Calculated properties

Compound; System; Method; Remark; Slab kinetic energy at 334.5 fs [eV]
Mo(110) with 0.5 ML O in threefold hollows, (2×1); one impact of a neutral 15 eV Ar atom, incident along the normal, aimed at a point 0.1 Å from the highest Mo atom, on a line that passes 1.77 Å from O 1.1 Å above the top and 1.78 Å from O 1.1 Å above the top, slab at 0 K, depths below the host's highest atom, negative above it; r²SCAN molecular dynamics; one trajectory, not a mean; 3.00